Calculated properties

Crystal  Symmetry  Case  Theory  Result
Ti₂RuSi₂  Immm  +1.6% biaxial strain in the (001) plane, other dimensions held  r²SCAN  mean distance to the nearest neighbour 2.484 Å; shortest distance from Ru to its first shell of neighbours 2.378 Å; longest distance from Ru to its first shell of neighbours 2.378 Å
Rb₂SCl₆  Fm3̄m  +1% uniaxial strain along [111], other dimensions held  r²SCAN  mean distance to the nearest neighbour 2.599 Å; shortest distance from Rb to its first shell of neighbours 3.522 Å; longest distance from Rb to its first shell of neighbours 3.548 Å
tetragonal strontium carbide  I4/mmm  +1% biaxial strain in the (100) plane, other dimensions held  r²SCAN  mean distance to the nearest neighbour 1.775 Å; shortest distance from Sr to its first shell of neighbours 2.812 Å; longest distance from Sr to its first shell of neighbours 2.984 Å
In₃As₂  R3̄m  on the lattice of Sc3As2  r²SCAN  mean distance to the nearest neighbour 2.762 Å; mean distance from the In site to its first shell of neighbours 2.778 Å
ordered WSe₁.₅Te₀.₅  P3m1  +3% biaxial strain in the (0001) plane, other dimensions held  r2SCAN+rVV10  mean distance to the nearest neighbour 2.589 Å; shortest distance from Te to its first shell of neighbours 2.718 Å; longest distance from Te to its first shell of neighbours 2.718 Å
Mg3ZnO4  R-3m  -1.5% uniaxial strain along [0001], other dimensions held  r²SCAN  mean distance to the nearest neighbour 2.090 Å; shortest distance from O to its first shell of neighbours 2.078 Å; longest distance from O to its first shell of neighbours 2.124 Å
SrAgZn2Ga  Imm2  on the lattice of SrMgZn2Ga  r²SCAN  mean distance to the nearest neighbour 2.789 Å; mean distance from the Ag site to its 4 nearest neighbours 2.647 Å
PbHg₂S₃  Cc  on the lattice of CdHg2S3  r²SCAN  mean distance to the nearest neighbour 2.439 Å